First-principles data

Q: What does TASK on r2SCAN geometries give for vanadium-doped R3m InGaZnO$_{4}$ with a dopant concentration of 1.4×10²¹ cm⁻³ (11.1% of the zinc sites) (crystal with Ga and Zn in separate layers, periodic array of neutral dopants, at the undoped r2SCAN lattice, no spin-orbit coupling) (remark: the same calculation in HSE06 missed its lab check; the mass is rough, as the band is strongly mixed)?
A: The electron optical mass is 0.551 m_e and the ħω_p is 1.85 eV.

Task: estimate the TASK on r2SCAN geometries result for ZnTe (space group F-43m) doped with 5.6×10²⁰ cm⁻³ Br occupying 3.12% of the Te sublattice (periodic array of neutral dopants, at the undoped r2SCAN+rVV10 lattice, no spin-orbit coupling) (remark: the same calculation in HSE06 missed its lab check; the sampled k-points may miss some valleys).
Answer: electron optical mass 0.277 m_e and ħω_p 1.66 eV

Q: What does LAK on r2SCAN geometries give for Zn$_{2}$SnO$_{4}$ (P$_{4122}$):F_O 6.25%, 3.1×10²¹ cm⁻³ (periodic array of neutral dopants, site beside 3 Zn and 1 Sn, at the undoped r2SCAN lattice, site symmetry 1, no spin-orbit coupling) (remark: the same calculation in HSE06 missed its lab check; another form is close in energy, and other methods may prefer it)?
A: The electron optical mass is 0.598 m_e and the ħω_p is 2.67 eV.

Task: estimate the HSE06 on r2SCAN geometries result for AlP (space group F-43m) doped with Sn to 1.5×10²¹ cm⁻³ (6.25% substitution of Al) (periodic array of neutral dopants, at the undoped r2SCAN lattice, no spin-orbit coupling) (remark: this method missed its lab check).
Answer: electron optical mass 0.461 m_e and ħω_p 2.13 eV

Q: What does r2SCAN meta-GGA give for Zn2SnO4 (P4122) with Al on 12.5% of the Zn sites (3.1×10²¹ cm⁻³) (periodic array of neutral dopants, site beside 6 O, at the undoped r2SCAN lattice, no spin-orbit coupling) (remark: the same calculation in HSE06 missed its lab check)?
A: The electron optical mass is 0.624 m_e and the ħω_p is 2.61 eV.

Q: What does HSE06 on r2SCAN geometries give for ZnTe (F-43m) with Br on 6.25% of the Te sites (1.1×10²¹ cm⁻³) (periodic array of neutral dopants, at the undoped r2SCAN+rVV10 lattice, no spin-orbit coupling) (remark: this method missed its lab check; the band is ill-defined at some k-points; the mass is rough, as the band is strongly mixed; the sampled k-points may miss some valleys)?
A: The electron optical mass is 0.312 m_e and the ħω_p is 2.22 eV.

Task: estimate the HSE06 on r2SCAN geometries result for ZnO (P63mc) with As on 6.25% of the Zn sites (2.6×10²¹ cm⁻³) (periodic array of neutral dopants, at the undoped r2SCAN lattice, site symmetry m, no spin-orbit coupling) (remark: this method missed its lab check; the mass is rough, as the band is strongly mixed).
Answer: electron optical mass 0.624 m_e and ħω_p 2.42 eV